DFT results

According to B3LYP-D4/C-PCM with 12 explicit outer waters, [WO2(C6H4NO2)(OH)2]− in water (octahedral, singlet, ligand bound by 1 carboxyl O and 1 ring N; ligand, in any protonation state: picolinate) has a mean tungsten–carboxyl oxygen bond length of 2.174 angstrom, an average W–N(ring) bond length of 2.370 angstrom, a mean W–O(oxido) bond length of 1.760 angstrom, a mean bond length ⟨W–OH⟩ of 1.941 angstrom, a number of hydrogen bonds donated to outer-sphere water molecules of 2 and a count of accepted hydrogen bonds from outer-sphere water of 6.